PBEsol+DMFT predicts that a Ni_Fe center (site 4 of 4) in tetragonal Fe13Co2Pt [P4/mmm] (dopant: Ni, 3.85%) has a maximum long-time d-shell magnetic moment in the paramagnetic phase of 2.276 μB and a max. instantaneous d moment of 2.604 μB. vdW-DF-C09 predicts that a (10-10) slab of hexagonal Mg3Ir2PtIn3 [P-62m] (film 6.6 angstroms in thickness) (remark: doubtful: it includes the strain energy of another functional's geometry) has a surface energy of 1.62 J m-2. HSE06 gives a neutral Bi_i center in monoclinic BaLaFeBiO6 [Cm] (calculated in a cell of 30 atoms) a net magnetic moment of the simulation cell (spin only) of 13 μB and a maximum local spin moment of 3.982 μB. LDA gives rhombohedral Ti2In2N [R-3m] a density of states within about 0.2 eV of the Fermi energy of 0.577 states/eV per atom.